Calculated properties

At the HSE06 level, a substitutional Ta impurity at the Hf site paired with a substitutional Y impurity at the Hf site in baddeleyite-type HfO2 (charge -1, spin 1/2, about C1 symmetry, nucleus: Hf with 7 O at 2.04 to 2.24 Å, 3.41 Å from the atom with the most spin) (remark: hardly checked against measurements for such a metal; the isotropic part lacks core polarization) shows an isotropic ¹⁷⁷Hf hyperfine coupling a of 20.8 MHz and an axial ¹⁷⁷Hf hyperfine coupling b (A∥ = a + 2b) of -0.38 MHz.